Relaxed structures from a DFT study of Na on Al's site at the threading edge (a-type) dislocation in AlN (P63mc)

They can include metastable forms and reference structures, such as a clean host or a free molecule. Learned potentials proposed many of the starting structures, and made any amorphous part.

The defect in the perfect supercell (Al335N336Na, charge -2), relaxed in r2SCAN:
672
Lattice="17.088 -18.8346 0 20.1949 18.8346 0 0 0 9.9566" pbc="T T T"
N 15.527 -14.335 1.871
N 18.649 -14.335 1.871
N 21.76 -14.343 1.874
N 10.866 -11.654 1.882
N 23.31 -11.653 1.883
N 13.968 -11.645 1.881
N 17.088 -11.649 1.872
N 20.208 -11.645 1.881
N 9.317 -8.967 1.885
N 12.421 -8.961 1.884
N 15.532 -8.962 1.882
N 18.644 -8.962 1.882
N 21.755 -8.96 1.885
N 24.86 -8.965 1.886
N 7.767 -6.279 1.885
N 10.872 -6.275 1.885
N 13.98 -6.274 1.885
N 17.088 -6.274 1.885
N 20.197 -6.274 1.886
N 23.305 -6.274 1.887
N 26.41 -6.277 1.887
N 29.515 -6.281 1.886
N 6.217 -3.592 1.882
N 9.322 -3.587 1.885
N 12.429 -3.586 1.886
N 15.535 -3.586 1.887
N 18.642 -3.586 1.888
N 21.748 -3.586 1.888
N 24.855 -3.586 1.887
N 27.96 -3.589 1.885
N 31.065 -3.593 1.882
N 1.562 -0.91 1.871
N 4.668 -0.901 1.872
N 7.773 -0.897 1.882
N 10.878 -0.896 1.886
N 13.983 -0.897 1.888
N 17.089 -0.897 1.888
N 20.194 -0.897 1.888
N 23.3 -0.897 1.888
N 26.405 -0.897 1.886
N 29.509 -0.898 1.882
N 32.614 -0.902 1.872
N 35.72 -0.911 1.871
N 3.123 1.793 1.871
N 6.233 1.799 1.881
N 9.331 1.796 1.885
N 12.433 1.794 1.887
N 15.537 1.793 1.888
N 18.641 1.793 1.889
N 21.746 1.793 1.888
N 24.849 1.793 1.887
N 27.951 1.795 1.885
N 31.05 1.798 1.881
N 34.159 1.792 1.871
N 7.777 4.489 1.883
N 10.88 4.485 1.886
N 13.984 4.483 1.888
N 17.089 4.482 1.888
N 20.194 4.482 1.888
N 23.298 4.483 1.888
N 26.403 4.484 1.886
N 29.506 4.488 1.882
N 32.611 4.491 1.874
N 9.326 7.178 1.885
N 12.43 7.174 1.887
N 15.535 7.172 1.888
N 18.641 7.171 1.888
N 21.747 7.171 1.887
N 24.852 7.173 1.886
N 27.957 7.176 1.885
N 10.876 9.866 1.887
N 13.981 9.861 1.887
N 17.087 9.859 1.886
N 20.194 9.858 1.885
N 23.301 9.86 1.885
N 26.407 9.862 1.885
N 15.531 12.546 1.885
N 18.64 12.546 1.882
N 21.748 12.546 1.882
N 24.857 12.547 1.884
N 17.082 15.228 1.881
N 20.194 15.233 1.874
N 23.307 15.229 1.881
N 17.088 -17.041 2.154
Al 13.99 -15.252 2.446
Al 20.186 -15.252 2.447
Al 20.195 17.051 2.446
Al 17.088 -15.256 2.476
Al 12.428 -12.559 2.467
Al 15.533 -12.558 2.456
Al 18.643 -12.558 2.457
Al 21.748 -12.559 2.468
Al 10.873 -9.866 2.473
Al 13.978 -9.864 2.472
Al 17.088 -9.871 2.468
Al 20.197 -9.864 2.472
Al 23.302 -9.866 2.473
Al 26.409 -9.866 2.475
Al 9.319 -7.175 2.474
Al 12.425 -7.173 2.474
Al 15.534 -7.177 2.473
Al 18.641 -7.177 2.474
Al 21.75 -7.174 2.475
Al 24.856 -7.175 2.476
Al 27.963 -7.175 2.476
Al 4.66 -4.487 2.472
Al 7.764 -4.483 2.473
Al 10.872 -4.483 2.475
Al 13.98 -4.485 2.476
Al 17.087 -4.486 2.476
Al 20.195 -4.485 2.477
Al 23.303 -4.483 2.477
Al 26.411 -4.484 2.476
Al 29.518 -4.483 2.474
Al 3.104 -1.794 2.456
Al 6.209 -1.791 2.467
Al 9.318 -1.792 2.473
Al 12.426 -1.794 2.476
Al 15.534 -1.795 2.477
Al 18.641 -1.795 2.478
Al 21.749 -1.794 2.477
Al 24.856 -1.793 2.477
Al 27.965 -1.793 2.474
Al 31.074 -1.791 2.468
Al 34.178 -1.794 2.457
Al 1.546 0.901 2.476
Al 4.659 0.899 2.456
Al 7.769 0.898 2.472
Al 10.875 0.897 2.475
Al 13.982 0.896 2.477
Al 17.088 0.896 2.478
Al 20.195 0.896 2.478
Al 23.301 0.896 2.477
Al 26.407 0.897 2.476
Al 29.514 0.898 2.472
Al 32.624 0.899 2.457
Al 35.737 0.901 2.476
Al 6.211 3.589 2.468
Al 9.32 3.588 2.474
Al 12.428 3.587 2.477
Al 15.535 3.587 2.478
Al 18.641 3.587 2.478
Al 21.748 3.587 2.478
Al 24.855 3.587 2.476
Al 27.963 3.588 2.473
Al 31.072 3.588 2.468
Al 7.767 6.278 2.473
Al 10.874 6.278 2.476
Al 13.981 6.277 2.477
Al 17.088 6.277 2.477
Al 20.195 6.277 2.477
Al 23.301 6.278 2.477
Al 26.409 6.278 2.475
Al 29.516 6.278 2.472
Al 12.427 8.968 2.476
Al 15.535 8.968 2.476
Al 18.641 8.968 2.476
Al 21.748 8.968 2.475
Al 24.855 8.968 2.475
Al 27.962 8.968 2.474
Al 13.981 11.658 2.475
Al 17.089 11.659 2.474
Al 20.195 11.659 2.473
Al 23.301 11.659 2.473
Al 26.408 11.658 2.474
Al 15.535 14.348 2.472
Al 18.643 14.352 2.468
Al 21.746 14.352 2.467
N 13.971 -15.241 4.346
N 20.205 -15.241 4.346
N 20.195 17.029 4.346
N 17.088 -15.2 4.39
N 12.421 -12.551 4.367
N 21.755 -12.55 4.367
N 15.528 -12.536 4.356
N 18.648 -12.536 4.356
N 10.871 -9.862 4.372
N 13.976 -9.854 4.371
N 17.088 -9.857 4.369
N 20.2 -9.854 4.371
N 23.306 -9.861 4.373
N 26.411 -9.864 4.375
N 9.32 -7.174 4.374
N 12.426 -7.169 4.374
N 15.534 -7.17 4.373
N 18.642 -7.169 4.374
N 21.751 -7.169 4.375
N 24.857 -7.173 4.375
N 27.962 -7.176 4.375
N 4.666 -4.494 4.37
N 7.77 -4.486 4.373
N 10.875 -4.482 4.375
N 13.981 -4.482 4.375
N 17.088 -4.482 4.376
N 20.195 -4.482 4.376
N 23.302 -4.482 4.376
N 26.407 -4.484 4.375
N 29.512 -4.487 4.373
N 3.121 -1.809 4.356
N 6.22 -1.797 4.369
N 9.325 -1.794 4.373
N 12.43 -1.793 4.376
N 15.536 -1.793 4.377
N 18.642 -1.793 4.377
N 21.747 -1.793 4.377
N 24.853 -1.793 4.376
N 27.957 -1.795 4.374
N 31.062 -1.798 4.369
N 34.162 -1.81 4.356
N 1.594 0.874 4.39
N 4.681 0.893 4.356
N 7.779 0.896 4.371
N 10.881 0.897 4.375
N 13.984 0.897 4.377
N 17.089 0.896 4.378
N 20.194 0.896 4.378
N 23.298 0.896 4.377
N 26.402 0.896 4.375
N 29.503 0.895 4.371
N 32.602 0.892 4.356
N 35.689 0.873 4.39
N 6.222 3.591 4.367
N 9.327 3.589 4.373
N 12.431 3.587 4.376
N 15.536 3.586 4.378
N 18.641 3.586 4.378
N 21.746 3.586 4.377
N 24.851 3.587 4.376
N 27.956 3.588 4.373
N 31.061 3.59 4.367
N 7.773 6.281 4.373
N 10.877 6.278 4.375
N 13.982 6.276 4.377
N 17.088 6.275 4.377
N 20.194 6.275 4.377
N 23.3 6.276 4.376
N 26.405 6.277 4.375
N 29.51 6.28 4.372
N 12.428 8.967 4.376
N 15.534 8.965 4.376
N 18.641 8.964 4.375
N 21.747 8.964 4.375
N 24.854 8.966 4.375
N 27.96 8.968 4.374
N 13.978 11.654 4.375
N 17.086 11.653 4.373
N 20.194 11.652 4.372
N 23.302 11.653 4.373
N 26.41 11.655 4.374
N 15.527 14.34 4.371
N 18.64 14.341 4.367
N 21.749 14.341 4.367
Al 17.088 -17.041 4.891
Al 15.529 -14.343 4.948
Al 18.647 -14.343 4.948
Al 1.556 -0.905 4.948
Al 35.726 -0.905 4.948
Al 3.116 1.796 4.948
Al 34.167 1.795 4.948
Al 21.742 -14.353 4.954
Al 10.876 -11.661 4.96
Al 13.982 -11.659 4.956
Al 17.088 -11.666 4.955
Al 20.194 -11.659 4.956
Al 23.3 -11.661 4.961
Al 9.32 -8.969 4.963
Al 12.426 -8.968 4.962
Al 15.535 -8.972 4.96
Al 18.641 -8.972 4.961
Al 21.749 -8.968 4.963
Al 24.855 -8.969 4.964
Al 7.766 -6.277 4.963
Al 10.872 -6.277 4.963
Al 13.98 -6.279 4.964
Al 17.088 -6.28 4.964
Al 20.195 -6.28 4.964
Al 23.303 -6.278 4.965
Al 26.41 -6.277 4.965
Al 29.517 -6.277 4.964
Al 6.211 -3.585 4.96
Al 9.318 -3.586 4.963
Al 12.426 -3.588 4.965
Al 15.534 -3.589 4.965
Al 18.641 -3.589 4.966
Al 21.749 -3.588 4.966
Al 24.857 -3.587 4.965
Al 27.964 -3.586 4.964
Al 31.072 -3.586 4.961
Al 4.654 -0.893 4.955
Al 7.763 -0.896 4.96
Al 10.872 -0.897 4.964
Al 13.98 -0.898 4.966
Al 17.088 -0.898 4.967
Al 20.195 -0.898 4.967
Al 23.302 -0.897 4.966
Al 26.41 -0.896 4.964
Al 29.519 -0.896 4.961
Al 32.629 -0.894 4.955
Al 6.213 1.793 4.956
Al 9.321 1.794 4.963
Al 12.428 1.793 4.965
Al 15.535 1.793 4.967
Al 18.641 1.793 4.967
Al 21.748 1.793 4.967
Al 24.855 1.794 4.965
Al 27.962 1.794 4.963
Al 31.07 1.793 4.956
Al 7.765 4.484 4.961
Al 10.873 4.484 4.965
Al 13.981 4.484 4.966
Al 17.088 4.484 4.967
Al 20.195 4.484 4.967
Al 23.302 4.484 4.966
Al 26.409 4.484 4.964
Al 29.518 4.483 4.961
Al 32.629 4.481 4.954
Al 9.32 7.175 4.964
Al 12.427 7.174 4.965
Al 15.534 7.174 4.966
Al 18.641 7.175 4.966
Al 21.748 7.175 4.966
Al 24.855 7.175 4.965
Al 27.963 7.174 4.963
Al 10.874 9.866 4.965
Al 13.981 9.865 4.965
Al 17.088 9.866 4.965
Al 20.195 9.866 4.964
Al 23.301 9.866 4.964
Al 26.409 9.865 4.964
Al 15.535 12.555 4.963
Al 18.642 12.558 4.961
Al 21.748 12.559 4.961
Al 24.855 12.556 4.962
Al 17.087 15.247 4.956
Al 23.302 15.248 4.956
Al 20.195 15.254 4.954
N 17.088 -17.041 6.835
N 15.504 -14.331 6.827
N 18.672 -14.331 6.827
N 1.554 -0.933 6.827
N 35.728 -0.933 6.827
N 3.138 1.811 6.827
N 34.144 1.811 6.827
N 21.763 -14.341 6.853
N 10.866 -11.654 6.859
N 17.088 -11.655 6.857
N 23.31 -11.653 6.86
N 13.972 -11.647 6.854
N 20.204 -11.647 6.854
N 9.317 -8.967 6.863
N 12.422 -8.961 6.861
N 15.533 -8.963 6.86
N 18.643 -8.963 6.86
N 21.754 -8.961 6.861
N 24.859 -8.965 6.864
N 7.767 -6.279 6.863
N 10.872 -6.275 6.863
N 13.98 -6.275 6.863
N 17.088 -6.275 6.863
N 20.196 -6.274 6.864
N 23.304 -6.274 6.864
N 26.41 -6.277 6.865
N 29.515 -6.28 6.864
N 6.216 -3.59 6.86
N 9.322 -3.587 6.863
N 12.429 -3.586 6.864
N 15.535 -3.586 6.865
N 18.642 -3.586 6.866
N 21.748 -3.586 6.866
N 24.855 -3.586 6.865
N 27.96 -3.588 6.863
N 31.066 -3.591 6.86
N 4.663 -0.898 6.856
N 7.772 -0.897 6.86
N 10.878 -0.897 6.864
N 13.983 -0.897 6.866
N 17.089 -0.897 6.867
N 20.194 -0.897 6.867
N 23.3 -0.897 6.866
N 26.405 -0.897 6.864
N 29.51 -0.898 6.86
N 32.619 -0.899 6.857
N 6.229 1.796 6.854
N 9.33 1.795 6.861
N 12.433 1.794 6.865
N 15.537 1.793 6.867
N 18.641 1.793 6.867
N 21.746 1.793 6.867
N 24.85 1.793 6.865
N 27.952 1.794 6.862
N 31.054 1.795 6.854
N 7.777 4.488 6.86
N 10.88 4.485 6.864
N 13.984 4.483 6.866
N 17.089 4.482 6.867
N 20.194 4.482 6.867
N 23.298 4.483 6.866
N 26.403 4.484 6.864
N 29.506 4.487 6.86
N 32.608 4.492 6.853
N 9.326 7.177 6.863
N 12.43 7.174 6.865
N 15.535 7.172 6.866
N 18.641 7.171 6.866
N 21.747 7.171 6.865
N 24.852 7.173 6.864
N 27.957 7.176 6.862
N 10.876 9.866 6.865
N 13.981 9.861 6.864
N 17.087 9.859 6.864
N 20.194 9.859 6.863
N 23.301 9.86 6.863
N 26.407 9.862 6.863
N 15.531 12.547 6.861
N 18.639 12.546 6.86
N 21.749 12.546 6.86
N 24.857 12.548 6.861
N 17.082 15.233 6.854
N 20.194 15.23 6.853
N 23.307 15.234 6.853
Al 13.985 -15.249 7.442
Al 17.088 -15.227 7.436
Al 20.191 -15.249 7.442
Al 12.429 -12.557 7.446
Al 21.747 -12.557 7.446
Al 13.979 -9.866 7.449
Al 17.088 -9.873 7.449
Al 20.197 -9.866 7.45
Al 4.658 -4.485 7.449
Al 6.207 -1.79 7.449
Al 31.076 -1.79 7.45
Al 1.57 0.887 7.436
Al 7.767 0.899 7.45
Al 29.516 0.899 7.45
Al 35.713 0.887 7.436
Al 6.212 3.587 7.446
Al 31.071 3.586 7.446
Al 29.516 6.277 7.45
Al 15.536 14.349 7.45
Al 18.641 14.352 7.446
Al 21.748 14.352 7.446
Al 20.195 17.046 7.442
Al 15.531 -12.564 7.454
Al 18.644 -12.564 7.454
Al 10.873 -9.866 7.451
Al 23.302 -9.866 7.452
Al 26.409 -9.866 7.453
Al 9.319 -7.174 7.452
Al 12.426 -7.174 7.452
Al 15.534 -7.178 7.452
Al 18.641 -7.178 7.453
Al 21.75 -7.174 7.453
Al 24.856 -7.174 7.454
Al 27.963 -7.174 7.454
Al 7.764 -4.483 7.452
Al 10.872 -4.483 7.453
Al 13.98 -4.485 7.454
Al 17.087 -4.486 7.454
Al 20.195 -4.486 7.455
Al 23.303 -4.484 7.455
Al 26.411 -4.483 7.454
Al 29.518 -4.483 7.452
Al 3.098 -1.792 7.454
Al 9.317 -1.792 7.452
Al 12.426 -1.794 7.454
Al 15.534 -1.795 7.455
Al 18.641 -1.795 7.456
Al 21.749 -1.794 7.456
Al 24.857 -1.793 7.455
Al 27.965 -1.792 7.453
Al 34.184 -1.792 7.454
Al 4.654 0.904 7.454
Al 10.875 0.897 7.453
Al 13.981 0.896 7.455
Al 17.088 0.896 7.456
Al 20.195 0.896 7.456
Al 23.301 0.896 7.455
Al 26.408 0.897 7.453
Al 32.628 0.903 7.454
Al 9.32 3.587 7.452
Al 12.428 3.587 7.455
Al 15.535 3.587 7.456
Al 18.641 3.587 7.456
Al 21.748 3.587 7.456
Al 24.855 3.587 7.454
Al 27.962 3.588 7.452
Al 7.767 6.278 7.45
Al 10.874 6.278 7.454
Al 13.981 6.277 7.455
Al 17.088 6.277 7.455
Al 20.195 6.277 7.455
Al 23.302 6.278 7.455
Al 26.409 6.278 7.453
Al 12.428 8.968 7.454
Al 15.535 8.968 7.454
Al 18.641 8.968 7.454
Al 21.748 8.968 7.453
Al 24.855 8.968 7.453
Al 27.962 8.968 7.452
Al 13.981 11.658 7.453
Al 17.088 11.659 7.452
Al 20.195 11.66 7.45
Al 23.301 11.659 7.451
Al 26.408 11.658 7.452
N 17.088 -14.965 9.238
N 1.797 0.756 9.238
N 35.485 0.756 9.238
N 13.967 -15.239 9.341
N 20.209 -15.238 9.341
N 12.413 -12.546 9.346
N 15.499 -12.496 9.347
N 18.677 -12.496 9.347
N 21.763 -12.545 9.346
N 13.968 -9.842 9.348
N 17.088 -9.849 9.347
N 20.208 -9.841 9.349
N 4.673 -4.508 9.348
N 3.141 -1.854 9.346
N 34.142 -1.855 9.347
N 6.227 -1.801 9.347
N 31.055 -1.802 9.347
N 4.73 0.898 9.347
N 7.794 0.897 9.348
N 29.488 0.896 9.349
N 32.553 0.897 9.347
N 6.23 3.595 9.346
N 31.052 3.594 9.346
N 29.506 6.282 9.35
N 15.521 14.326 9.349
N 18.639 14.332 9.346
N 21.749 14.332 9.346
N 20.195 17.024 9.341
N 10.868 -9.86 9.351
N 23.309 -9.858 9.352
N 26.412 -9.864 9.353
N 9.32 -7.174 9.352
N 12.423 -7.165 9.352
N 15.533 -7.167 9.352
N 18.643 -7.167 9.352
N 21.753 -7.164 9.353
N 24.858 -7.172 9.354
N 27.961 -7.176 9.354
N 7.771 -4.487 9.351
N 10.875 -4.481 9.353
N 13.982 -4.481 9.354
N 17.088 -4.481 9.354
N 20.196 -4.48 9.354
N 23.303 -4.48 9.354
N 26.407 -4.484 9.354
N 29.51 -4.489 9.352
N 9.327 -1.794 9.352
N 12.431 -1.793 9.354
N 15.536 -1.793 9.355
N 18.642 -1.793 9.355
N 21.747 -1.793 9.355
N 24.852 -1.793 9.354
N 27.955 -1.796 9.352
N 10.886 0.897 9.353
N 13.986 0.897 9.355
N 17.089 0.896 9.356
N 20.193 0.896 9.356
N 23.297 0.896 9.355
N 26.397 0.896 9.353
N 9.33 3.59 9.352
N 12.433 3.587 9.354
N 15.536 3.586 9.356
N 18.641 3.585 9.356
N 21.746 3.586 9.356
N 24.85 3.587 9.354
N 27.952 3.589 9.352
N 7.777 6.284 9.35
N 10.879 6.279 9.353
N 13.983 6.276 9.355
N 17.088 6.275 9.355
N 20.194 6.274 9.355
N 23.299 6.275 9.354
N 26.404 6.278 9.353
N 12.428 8.966 9.354
N 15.534 8.963 9.354
N 18.64 8.962 9.354
N 21.747 8.962 9.353
N 24.854 8.965 9.353
N 27.96 8.968 9.352
N 13.976 11.649 9.352
N 17.085 11.649 9.352
N 20.194 11.647 9.35
N 23.303 11.65 9.351
N 26.412 11.651 9.351
Na 17.088 -17.041 9.895
Al 21.745 -14.352 9.93
Al 15.547 -14.325 9.913
Al 18.629 -14.325 9.913
Al 10.871 -11.659 9.938
Al 17.088 -11.665 9.924
Al 23.305 -11.659 9.939
Al 13.966 -11.642 9.938
Al 20.21 -11.642 9.938
Al 9.319 -8.968 9.941
Al 12.421 -8.961 9.94
Al 15.533 -8.97 9.937
Al 18.642 -8.97 9.938
Al 21.754 -8.961 9.941
Al 24.858 -8.968 9.942
Al 7.766 -6.278 9.941
Al 10.871 -6.275 9.942
Al 13.98 -6.278 9.941
Al 17.088 -6.28 9.942
Al 20.195 -6.278 9.942
Al 23.305 -6.275 9.943
Al 26.41 -6.277 9.943
Al 29.517 -6.278 9.942
Al 6.211 -3.587 9.937
Al 9.318 -3.586 9.941
Al 12.426 -3.587 9.943
Al 15.534 -3.589 9.944
Al 18.641 -3.589 9.944
Al 21.749 -3.588 9.944
Al 24.857 -3.586 9.944
Al 27.964 -3.587 9.942
Al 31.071 -3.588 9.938
Al 1.58 -0.898 9.913
Al 4.655 -0.894 9.924
Al 7.766 -0.895 9.937
Al 10.874 -0.897 9.942
Al 13.981 -0.898 9.944
Al 17.088 -0.898 9.945
Al 20.195 -0.898 9.945
Al 23.302 -0.897 9.944
Al 26.409 -0.896 9.942
Al 29.517 -0.895 9.938
Al 32.628 -0.894 9.924
Al 35.702 -0.899 9.913
Al 3.122 1.771 9.913
Al 6.236 1.799 9.938
Al 9.329 1.795 9.941
Al 12.431 1.794 9.944
Al 15.535 1.793 9.945
Al 18.641 1.793 9.946
Al 21.747 1.793 9.945
Al 24.852 1.794 9.944
Al 27.954 1.795 9.941
Al 31.047 1.798 9.938
Al 34.161 1.771 9.913
Al 7.769 4.487 9.939
Al 10.876 4.485 9.943
Al 13.982 4.484 9.945
Al 17.088 4.483 9.945
Al 20.194 4.483 9.945
Al 23.301 4.484 9.944
Al 26.407 4.485 9.943
Al 29.514 4.487 9.939
Al 32.626 4.483 9.93
Al 9.322 7.176 9.942
Al 12.428 7.174 9.944
Al 15.535 7.174 9.944
Al 18.641 7.173 9.944
Al 21.748 7.174 9.944
Al 24.854 7.174 9.943
Al 27.961 7.175 9.941
Al 10.875 9.866 9.943
Al 13.98 9.862 9.943
Al 17.088 9.863 9.943
Al 20.195 9.863 9.942
Al 23.301 9.864 9.942
Al 26.409 9.863 9.942
Al 15.531 12.548 9.941
Al 24.858 12.548 9.94
Al 18.643 12.553 9.939
Al 21.747 12.553 9.939
Al 17.081 15.225 9.938
Al 23.308 15.225 9.938
Al 20.195 15.251 9.93
